| Compound | Symmetry | Functional | Result |
|---|---|---|---|
| YIn(BO3)2 | R-3 | DFT-r2SCAN | zz component of the Y electric-field-gradient tensor in its principal axis system -6.00 ×10²¹ V/m²; asymmetry parameter of the electric field gradient at Y 0.00; zz component of the In electric-field-gradient tensor in its principal axis system -2.43 ×10²¹ V/m²; asymmetry parameter of the electric field gradient at In 0.00; magnitude of e²qQ/h at the In site 45.3 MHz; frequency of the uppermost In NQR line 7.54 MHz |
| Ni4IrPd3 | I4/mmm | DFT-r2SCAN | zz component of the Ni electric-field-gradient tensor in its principal axis system -3.81 ×10²¹ V/m²; asymmetry parameter of the electric field gradient at Ni 0.26; magnitude of e²qQ/h at the Ni site 14.9 MHz; frequency of the uppermost Ni NQR line 7.55 MHz |
| TaVO4 | P2/c | r2SCAN+U | zz component of the Ta electric-field-gradient tensor in its principal axis system 16.0 ×10²¹ V/m²; asymmetry parameter of the electric field gradient at Ta 0.44; magnitude of e²qQ/h at the Ta site 1226 MHz; frequency of the uppermost Ta NQR line 257 MHz; zz component of the V electric-field-gradient tensor in its principal axis system -8.01 ×10²¹ V/m²; asymmetry parameter of the electric field gradient at V 0.19 |
| La5Sn2OSe | P4/mmm | r2SCAN+rVV10 | zz component of the Se electric-field-gradient tensor in its principal axis system -11.9 ×10²¹ V/m²; asymmetry parameter of the electric field gradient at Se 0.00 |
| Ca2BN2Br | R-3m | DFT-r2SCAN | zz component of the Br electric-field-gradient tensor in its principal axis system 5.61 ×10²¹ V/m²; asymmetry parameter of the electric field gradient at Br 0.00; magnitude of e²qQ/h at the Br site 41.9 MHz; frequency of the uppermost Br NQR line 20.9 MHz |
| SrNi6Ga4 | P-6m2 | DFT-r2SCAN | zz component of the Sr electric-field-gradient tensor in its principal axis system -1.76 ×10²¹ V/m²; asymmetry parameter of the electric field gradient at Sr 0.00; magnitude of e²qQ/h at the Sr site 13.0 MHz; frequency of the uppermost Sr NQR line 2.16 MHz |
| CsZn2HP2O8 | Cmce | DFT-r2SCAN | zz component of the Cs electric-field-gradient tensor in its principal axis system -3.33 ×10²¹ V/m²; asymmetry parameter of the electric field gradient at Cs 0.50; magnitude of e²qQ/h at the Cs site 0.276 MHz; frequency of the uppermost Cs NQR line 0.058 MHz; zz component of the Zn electric-field-gradient tensor in its principal axis system -1.53 ×10²¹ V/m²; asymmetry parameter of the electric field gradient at Zn 0.36 |
| SrAg3In3 | Pmmn | DFT-r2SCAN | zz component of the Sr electric-field-gradient tensor in its principal axis system -0.58 ×10²¹ V/m²; asymmetry parameter of the electric field gradient at Sr 0.85; magnitude of e²qQ/h at the Sr site 4.31 MHz; frequency of the uppermost Sr NQR line 0.675 MHz |
| C2H6BaN4O5 | P21/c | r2SCAN+rVV10 | zz component of the Ba electric-field-gradient tensor in its principal axis system -3.99 ×10²¹ V/m²; asymmetry parameter of the electric field gradient at Ba 0.96; magnitude of e²qQ/h at the Ba site 22.8 MHz; frequency of the uppermost Ba NQR line 13.0 MHz |
| YMg2Pd4In | R-3m | DFT-r2SCAN | zz component of the Y electric-field-gradient tensor in its principal axis system 1.67 ×10²¹ V/m²; asymmetry parameter of the electric field gradient at Y 0.00; zz component of the Mg electric-field-gradient tensor in its principal axis system 0.19 ×10²¹ V/m²; asymmetry parameter of the electric field gradient at Mg 0.00; magnitude of e²qQ/h at the Mg site 0.923 MHz; frequency of the uppermost Mg NQR line 0.277 MHz |
| Pt5Sb2 | Cmcm | DFT-r2SCAN | zz component of the Sb electric-field-gradient tensor in its principal axis system 7.96 ×10²¹ V/m²; asymmetry parameter of the electric field gradient at Sb 0.41; magnitude of e²qQ/h at the Sb site 105 MHz; frequency of the uppermost Sb NQR line 30.4 MHz |
| Ca2La3Sb3 | P63/mcm | r2SCAN+rVV10 | zz component of the Ca electric-field-gradient tensor in its principal axis system 1.56 ×10²¹ V/m²; asymmetry parameter of the electric field gradient at Ca 0.00; magnitude of e²qQ/h at the Ca site 1.54 MHz; frequency of the uppermost Ca NQR line 0.329 MHz; zz component of the La electric-field-gradient tensor in its principal axis system -6.53 ×10²¹ V/m²; asymmetry parameter of the electric field gradient at La 0.38 |
| GaF3 | Im-3 | DFT-r2SCAN | zz component of the Ga electric-field-gradient tensor in its principal axis system -0.078 ×10²¹ V/m²; asymmetry parameter of the electric field gradient at Ga 0.00; magnitude of e²qQ/h at the Ga site 0.324 MHz; frequency of the uppermost Ga NQR line 0.162 MHz; zz component of the F electric-field-gradient tensor in its principal axis system 15.3 ×10²¹ V/m²; asymmetry parameter of the electric field gradient at F 0.14 |
| YNbB4 | P6/mmm | DFT-r2SCAN | zz component of the B electric-field-gradient tensor in its principal axis system 0.13 ×10²¹ V/m²; asymmetry parameter of the electric field gradient at B 0.00; magnitude of e²qQ/h at the B site 0.129 MHz; frequency of the uppermost B NQR line 0.065 MHz |
| NaPdPSe4 | I4/mcm | r2SCAN+rVV10 | zz component of the Se electric-field-gradient tensor in its principal axis system 39.0 ×10²¹ V/m²; asymmetry parameter of the electric field gradient at Se 0.82 |
| magnesium aluminum oxide | Pnma | DFT-r2SCAN | zz component of the Mg electric-field-gradient tensor in its principal axis system -1.61 ×10²¹ V/m²; asymmetry parameter of the electric field gradient at Mg 0.36; magnitude of e²qQ/h at the Mg site 7.75 MHz; frequency of the uppermost Mg NQR line 2.27 MHz |
| Ti2Ta4Nb | P-1 | DFT-r2SCAN | zz component of the Ti electric-field-gradient tensor in its principal axis system -1.87 ×10²¹ V/m²; asymmetry parameter of the electric field gradient at Ti 0.71; magnitude of e²qQ/h at the Ti site 11.2 MHz; frequency of the uppermost Ti NQR line 2.26 MHz; zz component of the Nb electric-field-gradient tensor in its principal axis system 2.87 ×10²¹ V/m²; asymmetry parameter of the electric field gradient at Nb 0.61 |
| Mn2IrGa | P4/mmm | DFT-r2SCAN | zz component of the Mn electric-field-gradient tensor in its principal axis system 4.29 ×10²¹ V/m²; asymmetry parameter of the electric field gradient at Mn 0.35; magnitude of e²qQ/h at the Mn site 34.2 MHz; frequency of the uppermost Mn NQR line 10.0 MHz; zz component of the Ga electric-field-gradient tensor in its principal axis system 1.72 ×10²¹ V/m²; asymmetry parameter of the electric field gradient at Ga 0.00 |
| BaPt2Zn3 | Cmcm | DFT-r2SCAN | zz component of the Ba electric-field-gradient tensor in its principal axis system -12.0 ×10²¹ V/m²; asymmetry parameter of the electric field gradient at Ba 0.21; magnitude of e²qQ/h at the Ba site 68.4 MHz; frequency of the uppermost Ba NQR line 34.5 MHz |
| La2IrPdC | P4/mmm | DFT-r2SCAN | zz component of the La electric-field-gradient tensor in its principal axis system -27.3 ×10²¹ V/m²; asymmetry parameter of the electric field gradient at La 0.28; magnitude of e²qQ/h at the La site 136 MHz; frequency of the uppermost La NQR line 28.9 MHz; zz component of the Pd electric-field-gradient tensor in its principal axis system 1.83 ×10²¹ V/m²; asymmetry parameter of the electric field gradient at Pd 0.00 |
| Th2IrI2 | C2/m | r2SCAN+rVV10 | zz component of the Th electric-field-gradient tensor in its principal axis system -15.2 ×10²¹ V/m²; asymmetry parameter of the electric field gradient at Th 0.37; magnitude of e²qQ/h at the Th site 1143 MHz; frequency of the uppermost Th NQR line 334 MHz; zz component of the I electric-field-gradient tensor in its principal axis system 3.23 ×10²¹ V/m²; asymmetry parameter of the electric field gradient at I 0.36 |
| Ag2NiTi2Se6 | P-31m | DFT-r2SCAN | zz component of the Ag electric-field-gradient tensor in its principal axis system -1.63 ×10²¹ V/m²; asymmetry parameter of the electric field gradient at Ag 0.00; zz component of the Ni electric-field-gradient tensor in its principal axis system -0.78 ×10²¹ V/m²; asymmetry parameter of the electric field gradient at Ni 0.00; magnitude of e²qQ/h at the Ni site 3.06 MHz; frequency of the uppermost Ni NQR line 1.53 MHz |
| MnPtO4 | P21/c | r2SCAN+U | zz component of the Mn electric-field-gradient tensor in its principal axis system 2.00 ×10²¹ V/m²; asymmetry parameter of the electric field gradient at Mn 0.26; magnitude of e²qQ/h at the Mn site 16.0 MHz; frequency of the uppermost Mn NQR line 4.73 MHz |
| NdRhH6 | R-3m | DFT-r2SCAN | zz component of the Rh electric-field-gradient tensor in its principal axis system -1.50 ×10²¹ V/m²; asymmetry parameter of the electric field gradient at Rh 0.00; zz component of the H electric-field-gradient tensor in its principal axis system 1.06 ×10²¹ V/m²; asymmetry parameter of the electric field gradient at H 0.33; magnitude of e²qQ/h at the H site 0.073 MHz; frequency of the uppermost H NQR line 0.061 MHz |
| Li2BaBr4 | I-42d | r2SCAN+rVV10 | zz component of the Li electric-field-gradient tensor in its principal axis system -0.071 ×10²¹ V/m²; asymmetry parameter of the electric field gradient at Li 0.40; magnitude of e²qQ/h at the Li site 0.068 MHz; frequency of the uppermost Li NQR line 0.035 MHz; zz component of the Ba electric-field-gradient tensor in its principal axis system 5.42 ×10²¹ V/m²; asymmetry parameter of the electric field gradient at Ba 0.00 |
| Ag2ZnGeTe4 | I-42m | r2SCAN+rVV10 | zz component of the Ge electric-field-gradient tensor in its principal axis system 0.73 ×10²¹ V/m²; asymmetry parameter of the electric field gradient at Ge 0.00; magnitude of e²qQ/h at the Ge site 3.48 MHz; frequency of the uppermost Ge NQR line 0.580 MHz; zz component of the Te electric-field-gradient tensor in its principal axis system 47.5 ×10²¹ V/m²; asymmetry parameter of the electric field gradient at Te 0.53 |
| NiZn2Ga | P63/mmc | DFT-r2SCAN | zz component of the Ni electric-field-gradient tensor in its principal axis system -2.21 ×10²¹ V/m²; asymmetry parameter of the electric field gradient at Ni 0.00; magnitude of e²qQ/h at the Ni site 8.65 MHz; frequency of the uppermost Ni NQR line 4.33 MHz; zz component of the Zn electric-field-gradient tensor in its principal axis system -2.51 ×10²¹ V/m²; asymmetry parameter of the electric field gradient at Zn 0.00 |
| PtAgAu4 | Cmmm | DFT-r2SCAN | zz component of the Ag electric-field-gradient tensor in its principal axis system 2.49 ×10²¹ V/m²; asymmetry parameter of the electric field gradient at Ag 0.25 |
| Sr2PaO4 | Pbam | DFT-r2SCAN | zz component of the Sr electric-field-gradient tensor in its principal axis system -4.73 ×10²¹ V/m²; asymmetry parameter of the electric field gradient at Sr 0.83; magnitude of e²qQ/h at the Sr site 34.9 MHz; frequency of the uppermost Sr NQR line 5.47 MHz |
| Ca4MgPd5 | P4/mmm | DFT-r2SCAN | zz component of the Mg electric-field-gradient tensor in its principal axis system 0.27 ×10²¹ V/m²; asymmetry parameter of the electric field gradient at Mg 0.00; magnitude of e²qQ/h at the Mg site 1.29 MHz; frequency of the uppermost Mg NQR line 0.387 MHz |
| K2NaIrF6 | Fm-3m | DFT-r2SCAN | zz component of the K electric-field-gradient tensor in its principal axis system 0.00 ×10²¹ V/m²; zz component of the Na electric-field-gradient tensor in its principal axis system 0.00 ×10²¹ V/m²; zz component of the Ir electric-field-gradient tensor in its principal axis system 0.00 ×10²¹ V/m²; zz component of the F electric-field-gradient tensor in its principal axis system 14.3 ×10²¹ V/m²; asymmetry parameter of the electric field gradient at F 0.00 |
| NbCrMn4 | F-43m | DFT-r2SCAN | zz component of the Nb electric-field-gradient tensor in its principal axis system -0.90 ×10²¹ V/m²; asymmetry parameter of the electric field gradient at Nb 0.00; magnitude of e²qQ/h at the Nb site 6.94 MHz; frequency of the uppermost Nb NQR line 1.16 MHz; zz component of the Cr electric-field-gradient tensor in its principal axis system 0.17 ×10²¹ V/m²; asymmetry parameter of the electric field gradient at Cr 0.00 |